Compound & Case & Method & Remark & Heat of solution relative to bulk In [eV] & Solution energy relative to a free indium atom [eV] \\
\hline
extra In atom in OSG (SiCOH) with a methyl group on every Si & charge state q = +1, electron chemical potential at midgap, average over the cells' most stable sites & DFT (r2SCAN) & not checked against measurements; the glass is a bond-switching model & 1.20 & -1.19 \\